{"formula": "HfZrO4", "sg": "Pc", "case": "Si dopant on a Hf site neighboring an O interstitial, polar orthorhombic phase, Hf and Zr in alternate (001) planes, charge -1, spin 1/2, about C1 symmetry, nucleus: O with 1 Si at 1.75 Å, 1 O at 1.98 Å and 2 Zr at 2.14 to 2.29 Å, part of the defect and with the most spin", "xc": "DD-PBE0 on HSE06 geometries", "remark": "this charge is never the stable one; the sign means little, as η is near 1", "quadrupole coupling eQVzz/h of ¹⁷O [MHz]": -5.56}
{"formula": "monoclinic HfO2", "sg": "P21/c", "case": "Mg dopant on a Hf site neighboring a W dopant on a Hf site, charge -2, spin 1, about C1 symmetry, nucleus: O with 2 Hf at 2.04 to 2.09 Å and 1 W at 2.06 Å, 2.06 Å from the atom with the most spin", "xc": "r²SCAN on HSE06 geometries", "quadrupole coupling eQVzz/h of ¹⁷O [MHz]": -2.69, "net spin on the atom (in its Voronoi cell) [electrons]": 0.085}
{"formula": "monoclinic ZrO2", "sg": "P21/c", "case": "Mg on Zr's site next to Y on Zr's site, charge 0, spin 1/2, about C1 symmetry, nucleus: O with 1 O at 1.32 Å, 1 Zr at 2.28 Å and 1 Y at 2.40 Å, 1.32 Å from the atom with the most spin", "xc": "DD-PBE0 on HSE06 geometries", "remark": "the sign means little, as η is near 1", "quadrupole coupling eQVzz/h of ¹⁷O [MHz]": -14.5}
{"formula": "α-Al2O3", "case": "C dopant on an Al site neighboring a Zn dopant on an Al site, charge -1, spin 1/2, about C1 symmetry, nucleus: O with 1 C at 1.36 Å, 1 Zn at 2.02 Å and 2 Al at 2.06 to 2.15 Å, 1.36 Å from the atom with the most spin", "xc": "r²SCAN on HSE06 geometries", "quadrupole coupling eQVzz/h of ¹⁷O [MHz]": -9.14, "net spin on the atom (in its Voronoi cell) [electrons]": 0.068}